Simulation summary

At the r²SCAN+U+rVV10 level, CsCo₂PdBr₈ (R3̄) shows an ab-plane effective electron mass of 5.8 mₑ and a m_e* along c of 9.2 mₑ. At the r²SCAN+rVV10 level, Na₂LiBi (P6₃/mmc) shows an ab-plane effective electron mass of 0.087 mₑ and a m_e* along c of 0.096 mₑ. At the r²SCAN+rVV10 level, C₉H₁₄Cl₄ (P1̄) shows a conduction-band effective mass at 8° from the a axis of 3.6 mₑ, an effective mass of electrons at an angle of 20° to [011] of 4.1 mₑ and an effective mass of electrons at an angle of 21° to [011̄] of 15 mₑ. According to r²SCAN+rVV10, CuC8H16S4Br (I4) has an ab-plane effective electron mass of 1.8 mₑ and a m_e* along c of 1.3 mₑ. According to DFT-r2SCAN, TlCuMnSe₂ (I4̄m2) has an ab-plane effective electron mass of 0.30 mₑ and a m_e* along c of 0.96 mₑ. According to r²SCAN+rVV10, Na₂LiNp₃Se₆ (C2/m) has a m_e*[100] of 0.32 mₑ, an effective electron mass in the b direction of 0.39 mₑ and an out-of-plane (⊥ ab) electron effective mass m* of 0.63 mₑ. At the DFT-r2SCAN level, Na₃MnIn₃S₈ (R3̄m) shows an ab-plane effective electron mass of 1.6 mₑ and a m_e* along c of 3.5 mₑ. At the DFT-r2SCAN level, RBBF (RbBe₂(BO₃)F₂) (R3̄c) shows an ab-plane effective electron mass of 0.61 mₑ and a m_e* along c of 0.48 mₑ. At the r²SCAN+rVV10 level, Na2SmTbSe4 (P2/m) shows an electron effective mass along a direction 4° from the reciprocal axis c* of 0.67 mₑ and an effective mass of electrons in the plane perpendicular to that direction of 0.46 mₑ. At the DFT-r2SCAN level, RbFeHfS₃ (P1̄) shows a m_e*[100] of 0.61 mₑ, a m_e* at 6° from b of 3.0 mₑ and an electron effective mass along a direction 6° from the reciprocal axis c* of 18 mₑ. According to DFT-r2SCAN, Ag₂Sc₂PaS₆ (C2/m) has an effective electron mass in the b direction of 2.4 mₑ, an effective mass of electrons at an angle of 16° to [101̄] of 3.3 mₑ and an effective mass of electrons at an angle of 18° to [101] of 6.4 mₑ. At the r²SCAN+rVV10 level, C₁₅H₁₁ClO₂ (P2₁) shows a m_e*[100] of 2.3 mₑ and an effective electron mass in the b direction of 4.2 mₑ. At the DFT-r2SCAN level, MgIn2IrO6 (R3) shows an ab-plane effective electron mass of 4.6 mₑ. At the r²SCAN+U+rVV10 level, Rb₂Cu₂MnCl₆ (C2/m) shows an effective electron mass in the b direction of 0.37 mₑ, an effective mass of electrons at an angle of 16° to the crystallographic c axis of 0.52 mₑ and a m_e* (16° from a*) of 0.56 mₑ. At the r²SCAN+rVV10 level, Lu₂PbAt₂ (P3̄m1) shows an ab-plane effective electron mass of 0.26 mₑ and a m_e* along c of 1.2 mₑ. At the r²SCAN+rVV10 level, BaCuPS₄ (I4̄) shows an ab-plane effective electron mass of 1.9 mₑ and a m_e* along c of 2.2 mₑ. At the r²SCAN+rVV10 level, Cs₃Nd₂HoTe₆ (C2/m) shows an effective electron mass in the b direction of 0.42 mₑ, a m_e*[100] of 0.42 mₑ and an out-of-plane (⊥ ab) electron effective mass m* of 0.63 mₑ. According to DFT-r2SCAN, CsRb₂AcF₆ (C2/m) has an electron effective mass along a direction 15° from the reciprocal axis c* of 0.58 mₑ and an effective mass of electrons in the plane perpendicular to that direction of 0.53 mₑ. According to DFT-r2SCAN, olivine-type NaHoGeO₄ has a m_e*[100] of 0.42 mₑ, a m_e* along c of 0.45 mₑ and an effective electron mass in the b direction of 0.46 mₑ. At the r²SCAN+rVV10 level, TlIBr2 (R-3m) shows an ab-plane effective electron mass of 1.3 mₑ and a m_e* along c of 0.28 mₑ. According to r²SCAN+rVV10, RbK₃Pa₂Se₆ (C2/m) has an effective electron mass in the b direction of 6.8 mₑ and a m_e* along c of 27 mₑ. According to DFT-r2SCAN, Pb₂CdUO₆ (P2₁/c) has an electron effective mass along a direction 12° from the reciprocal axis c* of 20 mₑ, an effective electron mass in the b direction of 21 mₑ and a conduction-band effective mass at 12° from the a axis of 43 mₑ. According to r²SCAN+U, Mg₄VO₅ (I4/m) has an ab-plane effective electron mass of 0.37 mₑ and a m_e* along c of 0.41 mₑ. At the DFT-r2SCAN level, Pa₃PuN₇ (Cmcm) shows a m_e* along c of 1.4 mₑ, an effective electron mass in the b direction of 2.6 mₑ and a m_e*[100] of 5.1 mₑ. According to r²SCAN+rVV10, TlErS₂ (R3̄m) has an ab-plane effective electron mass of 1.1 mₑ and a m_e* along c of 0.68 mₑ. At the r²SCAN+U level, Na₄Ni₅(PO₄)₂(P₂O₇)₂ (P2₁/c) shows an effective electron mass in the b direction of 6.8 mₑ. According to r²SCAN+rVV10, Cs₂Ni₂PtSe₄ (Fmmm) has a m_e*[100] of 1.4 mₑ, an effective electron mass in the b direction of 1.7 mₑ and a m_e* along c of 2.4 mₑ. At the r²SCAN+rVV10 level, Rb₄CdBr₆ (R3̄c) shows an ab-plane effective electron mass of 0.47 mₑ and a m_e* along c of 0.46 mₑ. According to r²SCAN+rVV10, NiPSe3 (R-3) has an ab-plane effective electron mass of 1.5 mₑ and a m_e* along c of 5.2 mₑ. According to r²SCAN+rVV10, K4NaCuO2S (P4/mmm) has an ab-plane effective electron mass of 0.88 mₑ and a m_e* along c of 0.49 mₑ. According to r²SCAN+rVV10, La4N2Se3 (Pnma) has a m_e* along c of 1.0 mₑ, a m_e*[100] of 1.1 mₑ and an effective electron mass in the b direction of 1.1 mₑ. According to r²SCAN+rVV10, C₄H₄N₆O₄ (P2₁/c) has a conduction-band effective mass at 7° from the a axis of 2.2 mₑ, an effective electron mass in the b direction of 3.6 mₑ and an electron effective mass along a direction 7° from the reciprocal axis c* of 5.4 mₑ.